Cs3K2PuF9 in P-3m1
functional: r2SCAN+U
energy above hull: 39 meV/atom
density: 4.30 g/cm³

Cr23C6 in Fm-3m
functional: r2SCAN
reflectance (450 nm): 57 %
reflectance (550 nm): 57 %
reflectance (633 nm): 57 %
reflectance (650 nm): 57 %

ordered NiPtGe0.5Si0.5 in P4mm
functional: r2SCAN
reflectance (450 nm): 46 %
reflectance (550 nm): 51 %
reflectance (633 nm): 53 %
reflectance (650 nm): 52 %

MgNiFeO(PO4)2 in Pnma
functional: r2SCAN+U
nearest neighbours (P–O): 1.50 Å
nearest neighbours (Fe–O): 1.88 Å
nearest neighbours (Ni–O): 1.94 Å
nearest neighbours (Mg–O): 2.07 Å

K4PaPu3O12 in I4/mmm
functional: r2SCAN shifted to the HSE06 gap
theoretical onset above band gap: 0.35 eV
onset of direct absorption at 10 per μm: 2.83 eV
direct absorption at 589 nm: 0.00 per μm
efficiency of an ideal solar cell 0.5 μm thick by direct absorption: 8.7 %

ordered ZnTe0.2Se0.8 in R3m
functional: r2SCAN
hole mass (in the ab plane): 0.44 m_e

C9H8N2O7S in P-1
functional: r2SCAN+rVV10
field gradient Vzz (S): 0.58 ×10²¹ V/m²
field gradient's asymmetry (S): 0.40
quadrupole coupling size (S): 0.968 MHz
highest NQR line (S): 0.497 MHz

PaMn2Si2C in P4/mmm
functional: r2SCAN
field gradient Vzz (Mn): -2.80 ×10²¹ V/m²
field gradient's asymmetry (Mn): 0.60
quadrupole coupling size (Mn): 22.4 MHz
highest NQR line (Mn): 6.32 MHz
field gradient Vzz (Si): 2.29 ×10²¹ V/m²
field gradient's asymmetry (Si): 0.23

C30H22Co2N4O10 in P-1
functional: r2SCAN+rVV10
mean Bader basin volume (N): 12.6 Å³
mean Bader basin volume (H): 4.6 Å³
mean Bader basin volume (Co): 10.5 Å³
mean Bader basin volume (C): 9.1 Å³
mean Bader basin volume (O): 16.1 Å³

Y3BiSe2 in P-3m1
functional: r2SCAN+rVV10
volume: 26.0 Å³ per atom

HoFe6Sn6 in Immm
functional: r2SCAN
mean Bader basin volume (Ho): 16.3 Å³
mean Bader basin volume (Fe): 13.6 Å³
mean Bader basin volume (Sn): 21.4 Å³

Sc8C2N3 in C2/m
functional: r2SCAN
unscreened plasma energy of free electrons: 2.23 eV
least unscreened plasma energy over polarisations: 1.63 eV
lowest plasmon: 12.80 eV
sunlight absorbed by an opaque piece: 63 %
daylight through a 10 nm film: 40 %
width of hyperbolic range: 0.00 eV

Ba3Sr3As2P4 in P-62m
functional: r2SCAN+rVV10
field gradient Vzz (P): 11.5 ×10²¹ V/m²
field gradient's asymmetry (P): 0.00

RhAuAl2 in Amm2
functional: r2SCAN
states at Fermi level with spin-orbit coupling: 0.36 per eV per atom

LiPuClF4 in C2/m
functional: r2SCAN
energy above hull: 9 meV/atom
cohesive energy: 4.74 eV/atom
density: 5.06 g/cm³
formation energy with spin-orbit coupling: -3.386 eV/atom

MgRhPt in Imma
functional: r2SCAN
theoretical band gap with spin-orbit coupling: 0.00 eV